Computed values

Q: What does DFT-r2SCAN give for monoclinic calcium palladium boride (CaPd₃B) (space group P2₁/m, no. 11)?
A: The ratio of absorption cross-section to particle volume for a small sphere suspended in water at wavelengths of 400 to 700 nm is 19 μm²/μm³ and the ratio of absorption cross-section to particle volume for a small sphere suspended in water at wavelengths of 700 to 1350 nm is 5.8 μm²/μm³.

Q: What does DFT-r2SCAN give for orthorhombic Hf-Ir-Ga compound Hf₄IrGa₃ (space group Pmm2, no. 25)?
A: The ratio of absorption cross-section to particle volume for a small sphere suspended in water at wavelengths of 400 to 700 nm is 17 μm²/μm³ and the ratio of absorption cross-section to particle volume for a small sphere suspended in water at wavelengths of 700 to 1350 nm is 4.6 μm²/μm³.

Task: estimate the DFT-r2SCAN result for monoclinic Hf-Cu-Ga compound Hf₃Cu₂Ga₄ (space group C2/m, no. 12).
Answer: ratio of absorption cross-section to particle volume for a small sphere suspended in water at wavelengths of 400 to 700 nm 13 μm²/μm³ and ratio of absorption cross-section to particle volume for a small sphere suspended in water at wavelengths of 700 to 1350 nm 5.6 μm²/μm³

Task: estimate the DFT-r2SCAN result for cubic calcium tantalum oxide (Ca₆TaO₈) (space group Fm3̄m, no. 225).
Answer: ratio of absorption cross-section to particle volume for a small sphere suspended in water at wavelengths of 400 to 700 nm 0.81 μm²/μm³ and ratio of absorption cross-section to particle volume for a small sphere suspended in water at wavelengths of 700 to 1350 nm 9.2 μm²/μm³

Task: estimate the DFT-r2SCAN result for tetragonal Y-Pd-In-Sn compound Y₂Pd₄InSn₃ (space group P4̄m2, no. 115).
Answer: ratio of absorption cross-section to particle volume for a small sphere suspended in water at wavelengths of 400 to 700 nm 24 μm²/μm³ and ratio of absorption cross-section to particle volume for a small sphere suspended in water at wavelengths of 700 to 1350 nm 6.7 μm²/μm³

Task: estimate the DFT-r2SCAN result for monoclinic Ca-Mg-Pt-Ga compound Ca₂Mg₃Pt₂Ga (space group Cm, no. 8).
Answer: ratio of absorption cross-section to particle volume for a small sphere suspended in water at wavelengths of 400 to 700 nm 27 μm²/μm³ and ratio of absorption cross-section to particle volume for a small sphere suspended in water at wavelengths of 700 to 1350 nm 5.2 μm²/μm³

Task: estimate the r2SCAN+rVV10 result for trigonal indium gallium telluride (InGaTe) (space group P3m1, no. 156).
Answer: ratio of absorption cross-section to particle volume for a small sphere suspended in water at wavelengths of 400 to 700 nm 9.8 μm²/μm³ and ratio of absorption cross-section to particle volume for a small sphere suspended in water at wavelengths of 700 to 1350 nm 3.2 μm²/μm³

Task: estimate the r2SCAN+rVV10 result for Ba2MgIn2Bi4 (space group C2/m).
Answer: ratio of absorption cross-section to particle volume for a small sphere suspended in water at wavelengths of 400 to 700 nm 12 μm²/μm³ and ratio of absorption cross-section to particle volume for a small sphere suspended in water at wavelengths of 700 to 1350 nm 6.6 μm²/μm³

Task: estimate the DFT-r2SCAN result for monoclinic copper palladium telluride (CuPd₂Te₄) (space group C2/m, no. 12).
Answer: ratio of absorption cross-section to particle volume for a small sphere suspended in water at wavelengths of 400 to 700 nm 29 μm²/μm³ and ratio of absorption cross-section to particle volume for a small sphere suspended in water at wavelengths of 700 to 1350 nm 3.0 μm²/μm³

Task: estimate the DFT-r2SCAN result for tetragonal hafnium palladium arsenide (HfPd₅As) (space group P4/mmm, no. 123).
Answer: ratio of absorption cross-section to particle volume for a small sphere suspended in water at wavelengths of 400 to 700 nm 12 μm²/μm³ and ratio of absorption cross-section to particle volume for a small sphere suspended in water at wavelengths of 700 to 1350 nm 3.1 μm²/μm³

Q: What does DFT-r2SCAN give for rhombohedral Sc-Rh-Ga compound Sc₃Rh₄Ga (space group R3̄m, no. 166)?
A: The ratio of absorption cross-section to particle volume for a small sphere suspended in water at wavelengths of 400 to 700 nm is 19 μm²/μm³ and the ratio of absorption cross-section to particle volume for a small sphere suspended in water at wavelengths of 700 to 1350 nm is 5.9 μm²/μm³.

Q: What does DFT-r2SCAN give for orthorhombic La-Mg-Rh-Ag compound La₂Mg₄RhAg (space group Amm2, no. 38)?
A: The ratio of absorption cross-section to particle volume for a small sphere suspended in water at wavelengths of 400 to 700 nm is 21 μm²/μm³ and the ratio of absorption cross-section to particle volume for a small sphere suspended in water at wavelengths of 700 to 1350 nm is 5.5 μm²/μm³.

Q: What does DFT-r2SCAN give for orthorhombic Zr-Zn compound Zr₅Zn (space group Cmmm, no. 65)?
A: The ratio of absorption cross-section to particle volume for a small sphere suspended in water at wavelengths of 400 to 700 nm is 14 μm²/μm³ and the ratio of absorption cross-section to particle volume for a small sphere suspended in water at wavelengths of 700 to 1350 nm is 3.8 μm²/μm³.

Q: What does DFT-r2SCAN give for tetragonal Y-Pt-Ga compound YPt₃Ga₄ (space group P4/mmm, no. 123)?
A: The ratio of absorption cross-section to particle volume for a small sphere suspended in water at wavelengths of 400 to 700 nm is 26 μm²/μm³ and the ratio of absorption cross-section to particle volume for a small sphere suspended in water at wavelengths of 700 to 1350 nm is 3.5 μm²/μm³.

Q: What does DFT-r2SCAN give for monoclinic Ba-Mg-Al compound Ba₂Mg₆Al (space group C2/m, no. 12)?
A: The ratio of absorption cross-section to particle volume for a small sphere suspended in water at wavelengths of 400 to 700 nm is 20 μm²/μm³ and the ratio of absorption cross-section to particle volume for a small sphere suspended in water at wavelengths of 700 to 1350 nm is 4.8 μm²/μm³.

Task: estimate the DFT-r2SCAN result for cubic strontium platinum germanide (SrPtGe) (space group P2₁3, no. 198).
Answer: ratio of absorption cross-section to particle volume for a small sphere suspended in water at wavelengths of 400 to 700 nm 18 μm²/μm³ and ratio of absorption cross-section to particle volume for a small sphere suspended in water at wavelengths of 700 to 1350 nm 6.2 μm²/μm³

Task: estimate the DFT-r2SCAN result for hexagonal magnesium antimonide (Mg₁₅Sb) (space group P6̄m2, no. 187).
Answer: ratio of absorption cross-section to particle volume for a small sphere suspended in water at wavelengths of 400 to 700 nm 6.4 μm²/μm³ and ratio of absorption cross-section to particle volume for a small sphere suspended in water at wavelengths of 700 to 1350 nm 1.5 μm²/μm³

Q: What does DFT-r2SCAN give for Y6RuGa2 (space group P-62m)?
A: The ratio of absorption cross-section to particle volume for a small sphere suspended in water at wavelengths of 400 to 700 nm is 16 μm²/μm³ and the ratio of absorption cross-section to particle volume for a small sphere suspended in water at wavelengths of 700 to 1350 nm is 6.1 μm²/μm³.

Task: estimate the DFT-r2SCAN result for monoclinic V-W-Rh compound V₄WRh (space group C2/m, no. 12).
Answer: ratio of absorption cross-section to particle volume for a small sphere suspended in water at wavelengths of 400 to 700 nm 9.6 μm²/μm³ and ratio of absorption cross-section to particle volume for a small sphere suspended in water at wavelengths of 700 to 1350 nm 3.1 μm²/μm³

Task: estimate the DFT-r2SCAN result for monoclinic La-Pd-Au-Sn compound LaPdAuSn₂ (space group P2₁/m, no. 11).
Answer: ratio of absorption cross-section to particle volume for a small sphere suspended in water at wavelengths of 400 to 700 nm 19 μm²/μm³ and ratio of absorption cross-section to particle volume for a small sphere suspended in water at wavelengths of 700 to 1350 nm 6.4 μm²/μm³

Q: What does DFT-r2SCAN give for cubic chromium manganese iridium germanide (CrMnIrGe) (space group F4̄3m, no. 216)?
A: The ratio of absorption cross-section to particle volume for a small sphere suspended in water at wavelengths of 400 to 700 nm is 8.7 μm²/μm³ and the ratio of absorption cross-section to particle volume for a small sphere suspended in water at wavelengths of 700 to 1350 nm is 3.4 μm²/μm³.

Q: What does DFT-r2SCAN give for tetragonal Cr-Pt-Cu compound CrPt₂Cu (space group P4/mmm, no. 123)?
A: The ratio of absorption cross-section to particle volume for a small sphere suspended in water at wavelengths of 400 to 700 nm is 12 μm²/μm³ and the ratio of absorption cross-section to particle volume for a small sphere suspended in water at wavelengths of 700 to 1350 nm is 4.0 μm²/μm³.

Task: estimate the DFT-r2SCAN result for rhombohedral Ca-La-Pt compound CaLa₂Pt₉ (space group R3̄m, no. 166).
Answer: ratio of absorption cross-section to particle volume for a small sphere suspended in water at wavelengths of 400 to 700 nm 15 μm²/μm³ and ratio of absorption cross-section to particle volume for a small sphere suspended in water at wavelengths of 700 to 1350 nm 4.7 μm²/μm³

Task: estimate the DFT-r2SCAN result for Y3RuPt2 (space group P4/mmm).
Answer: ratio of absorption cross-section to particle volume for a small sphere suspended in water at wavelengths of 400 to 700 nm 25 μm²/μm³ and ratio of absorption cross-section to particle volume for a small sphere suspended in water at wavelengths of 700 to 1350 nm 5.0 μm²/μm³